DFT results

| crystal | symmetry | case | functional | remark | result |
|---|---|---|---|---|---|
| Bi2Mn2Ba | I4/mmm | (100) surface plane, film thickness 9.1 Å | HSE06 | not the ground state | density of states within about 0.2 eV of the Fermi level 0.296 states/eV per atom; spin polarisation near the Fermi level -40.24 %; largest spin moment on one atom 4.480 μB |
| niobium (Nb) | P63/mmc | (10-10) surface plane, film thickness 14.1 Å | HSE06 | - | density of states within about 0.2 eV of the Fermi level 0.705 states/eV per atom |
| SnTaHfSe6 | Cm | nanosheet, layer number N = 1 | HSE06+D3(BJ) | - | density of states within about 0.2 eV of the Fermi level 0.186 states/eV per atom |
| Ba3LaO4 | I4/mmm | (100) surface, 5.4 Å film | HSE06 | - | density of states within about 0.2 eV of the Fermi level 0.374 states/eV per atom |
| PdAu | Pmma | (100) surface, 11.7 Å film | r²SCAN | - | density of states within about 0.2 eV of the Fermi level 0.705 states/eV per atom |
| PdPt4Fe | P4/mmm | - | r²SCAN | - | density of states within about 0.2 eV of the Fermi level 1.113 states/eV per atom; spin polarisation near the Fermi level -19.37 %; largest spin moment on one atom 3.359 μB |
| MoBaSbO6 | P312 | - | r²SCAN | - | density of states within about 0.2 eV of the Fermi level 0.291 states/eV per atom |
| SmPtSi | I41md | - | mTASK | - | density of states within about 0.2 eV of the Fermi level 1.233 states/eV per atom; spin polarisation near the Fermi level 66.07 %; largest spin moment on one atom 5.326 μB |
| Sr4Ba5 | I4/mmm | (100) surface plane, film thickness 7.2 Å | PBEsol | - | density of states within about 0.2 eV of the Fermi level 1.617 states/eV per atom |
| BaMg2AgSi | I4mm | (100) surface, 4.5 Å film | vdW-DF2 | - | density of states within about 0.2 eV of the Fermi level 0.565 states/eV per atom |
| InPdTi | - | (10-10)-oriented film, roughly 8 angstroms thick | LDA | doubtful: the average over energy may be far from the value at the Fermi level itself, and can even change the other way | density of states within about 0.2 eV of the Fermi level 1.229 states/eV per atom |
| Ga2Mn2Si | P-3m1 | (10-10) surface plane, film thickness 10.4 Å | HSEsol | - | density of states within about 0.2 eV of the Fermi level 0.288 states/eV per atom; spin polarisation near the Fermi level -4.57 %; largest spin moment on one atom 4.026 μB |
| VIr3In2 | P4/mmm | - | r²SCAN | - | density of states within about 0.2 eV of the Fermi level 0.670 states/eV per atom |
| Ga3Mg | Pm-3m | (111) surface plane, film thickness 9.5 Å | HSE06 | doubtful: the k-mesh, or the interpolation on it, may be too coarse | density of states within about 0.2 eV of the Fermi level 0.346 states/eV per atom |
| Ni2Co6Fe | - | (001)-oriented film, about 10 Å thick, orientation given in the ordered crystal's axes, with palladium in place of the outermost cobalt | LDA | - | density of states within about 0.2 eV of the Fermi level 1.223 states/eV per atom; spin polarisation near the Fermi level -66.49 %; largest spin moment on one atom 2.723 μB |
| WTaSe4 | Pmma | nanosheet, 2 layers thick | MS-B86bl | - | density of states within about 0.2 eV of the Fermi level 0.499 states/eV per atom |
| VTi2Ge6 | C222 | - | r²SCAN | - | density of states within about 0.2 eV of the Fermi level 0.367 states/eV per atom |
| Mg4In5Ga | - | (001) film, about 14 Å thick (on the ordered crystal's own axes), with Pb for the outermost In | HISS | - | density of states within about 0.2 eV of the Fermi level 0.365 states/eV per atom |
| Mo4Ta5 | I4/mmm | (110) surface plane, film thickness 20.4 Å | mBEEF | - | density of states within about 0.2 eV of the Fermi level 0.738 states/eV per atom |
| YTi2Ru3 | P4/mmm | (110) surface, 6.6 Å film | r²SCAN | doubtful | density of states within about 0.2 eV of the Fermi level 0.956 states/eV per atom |
| TiSmGe | I4/mmm | - | LDA | - | density of states within about 0.2 eV of the Fermi level 4.477 states/eV per atom; spin polarisation near the Fermi level 78.54 %; largest spin moment on one atom 5.625 μB |
| Ni5Pt2 | C2/m | (001) surface plane, film thickness 17.0 Å | HSE06 | doubtful: the cells may be in different spin or electronic states, so their differences needn't come from the stated change | density of states within about 0.2 eV of the Fermi level 0.272 states/eV per atom; spin polarisation near the Fermi level -24.51 %; largest spin moment on one atom 1.196 μB |
| CaLaPd4Ge2 | P-6m2 | (11-20) surface, 4.3 Å film | r²SCAN | - | density of states within about 0.2 eV of the Fermi level 0.546 states/eV per atom |
| FeCr2 | Fmmm | (001) surface plane, film thickness 11.9 Å | r²SCAN | doubtful: the cells may be in different spin or electronic states, so their differences needn't come from the stated change | density of states within about 0.2 eV of the Fermi level 0.890 states/eV per atom; spin polarisation near the Fermi level 18.45 %; largest spin moment on one atom 2.554 μB |
| Ca4Sb2N | I4/mmm | (100) surface plane, film thickness 11.8 Å | PBEsol | - | density of states within about 0.2 eV of the Fermi level 0.554 states/eV per atom |
| Cu4Co3 | R3m | - | PBEsol | - | density of states within about 0.2 eV of the Fermi level 0.665 states/eV per atom; spin polarisation near the Fermi level -49.60 %; largest spin moment on one atom 1.631 μB |
| La2ZnSi | P21/m | - | HSE06 | - | density of states within about 0.2 eV of the Fermi level 0.586 states/eV per atom |
| YCo2Ge2 | I4/mmm | (100) surface, 5.8 Å film | PBEsol | doubtful | density of states within about 0.2 eV of the Fermi level 0.906 states/eV per atom |
| Mn5V4Nb | P4/mmm | (101) surface plane, film thickness 11.3 Å | vdW-DF3-opt2 | - | density of states within about 0.2 eV of the Fermi level 0.809 states/eV per atom |
| Au4Mn3 | I4/mmm | - | GAM | not the ground state | density of states within about 0.2 eV of the Fermi level 0.609 states/eV per atom; spin polarisation near the Fermi level -49.20 %; largest spin moment on one atom 4.020 μB |
| Zr3N2 | Immm | - | HSE06 | - | density of states within about 0.2 eV of the Fermi level 0.332 states/eV per atom |
| In3Pd2Ca3Ge | P-62m | (10-10) surface plane, film thickness 19.7 Å | r²SCAN | - | density of states within about 0.2 eV of the Fermi level 0.333 states/eV per atom |